Calculated properties

[r2SCAN] LuAl2B6 in P6/mmm: calculated band gap = 0.00 eV
[a learned potential, Reuss's bound at 300 K, on a structure that the potential relaxed and DFT didn't] TbPdCuP2 in No. 119: Reuss bulk modulus at 300 K from a machine-learning interatomic potential = 128.2 GPa
[r2SCAN+rVV10] Mn3GeTe4 in R-3m: density = 6.29 g/cm3, crystal binding energy relative to isolated atoms = 3.46 eV atom⁻¹
[r2SCAN+rVV10] VBO4 in No. 82: net magnetic moment μ = 0.00 Bohr magnetons per atom
[r2SCAN+rVV10] YBiTe in No. 129: E_form = -1.20 eV atom⁻¹
[r2SCAN] CsRb(BH4)2 in R-3m: calculated band gap = 6.05 eV
[linear response in PBEsol] CuTe in F-43m: electron-phonon mass enhancement parameter λ = 0.61
[r2SCAN] TaNbSn in No. 151: E_form = -0.09 eV atom⁻¹
[PBEsol] Sc3N2S in No. 164: ρ(300 K) for 8 nm × 8 nm wire = 25.0 μΩ·cm
[r2SCAN+rVV10] CsHSO4 in No. 11: calculated band gap = 6.60 eV
[r2SCAN+rVV10] K3H in No. 63: density = 0.98 g/cm3, formation energy with respect to competing phases = 48 meV per atom, crystal binding energy relative to isolated atoms = 1.38 eV atom⁻¹, N(EF) = 0.39 per eV per atom
[vdW-DF-cx] Tm2PtO2Se2Cl2 in No. 164: volume = 20.0 Å^3/atom